At the HSE level, ZrNbTe4 (P-3m1) shows an electronic density of states near the Fermi level (within about 0.4 eV) of 0.403 states/eV per atom.
At the GGA-PBEsol level, a neutral vacant P site (Va<sub>P</sub>) (5-fold site) in Sc<sub>3</sub>Rh<sub>7</sub>P<sub>4</sub> (scandium rhodium phosphide) (C2/m) (28-atom supercell) shows an electronic density of states near the Fermi level (within about 0.4 eV) of 0.500 states/eV per atom.